Formula & System & Method & Isotropic ¹⁴N hyperfine coupling a [MHz] & Axial ¹⁴N hyperfine coupling b (A∥ = a + 2b) [MHz] & Quadrupole coupling eQVzz/h of ¹⁴N [MHz] & Field-gradient asymmetry η & Net spin on the atom (in its Voronoi cell) [electrons] & Net s spin on the atom (in its PAW sphere) [electrons] \\
\hline
wurtzite aluminium nitride & nitrogen vacancy complexed with beryllium substituting for aluminum, charge +1, spin 1/2, about Cs symmetry, nucleus: N with 4 Al at 1.83 to 1.93 Å, 3.13 Å from the atom with the most spin, mean of 2 alike & DFT-HSE06 & 5.08 & 1.37 & 0.40 & 0.54 & 0.026 & 0.002 \\